DFT results

With r2SCAN+rVV10, we obtain for an isolated W adatom on 2 ML of pseudomorphic Cu on Ir(111) (remark: not checked against measurements; the adatom is metastable, as it's lower once it enters or rearranges the surface; it may sink or react before it hops; it's partly embedded in the top layer; the program warned about an electronic state; functionals disagree on its spin; the added element's arrangement is assumed) an Ea (exchange mechanism, adatom with surface atom) of 0.112 eV.
Calculations on a single Mo adatom on two layers of pseudomorphic Rh on Cu(111) with r2SCAN+rVV10 (remark: not checked against measurements; the search for paths was incomplete; the adatom is metastable, as it's lower once it enters or rearranges the surface; it may sink or react before it hops; a saddle lies slightly off the traced path; the adatom is partly embedded, or the surface buckles under it; probably depends on the cell's size; the program warned about an electronic state; the slab's magnetism may be an artefact; the added element's arrangement is assumed) yield an Ea (exchange mechanism, adatom with surface atom) of 0.516 eV.